formula, symmetry, system, theory, remark, result
Ta4CoNi, Cmme, 1 + 1 superlattice, r²SCAN, doubtful: two programs disagree under PBEsol, refractive index at 589 nm 3.489; k (589 nm) 3.611; k (193 nm) 2.557
SrCdBiH, P4/nmm, -, M08-SO, doubtful, refractive index at 589 nm 2.987
LaGaTe2, Pmn21, -, HSE, doubtful, refractive index at 589 nm 4.711
AuGeSiTi, "P4/nmm, No. 129", -, revTPSS, doubtful, refractive index at 589 nm 3.239; k (589 nm) 4.073
Ta2Co, I4/mcm, -, GGA-PBEsol, doubtful: two programs disagree under PBEsol, refractive index at 589 nm 3.728; k (589 nm) 3.996; k (193 nm) 2.751
CdHgSe2Sn2, "Pccm, No. 49", 1 + 1 superlattice, SCAN, doubtful, refractive index at 589 nm 3.940
HfNbMn2, P4/mmm, -, GGA-PBEsol, doubtful: two programs disagree under PBEsol, refractive index at 589 nm 4.503; k (589 nm) 4.040; k (193 nm) 2.960
CeLaPt8, "P4/mmm, No. 123", 1 + 1 superlattice, DFT-LDA, doubtful, refractive index at 589 nm 3.633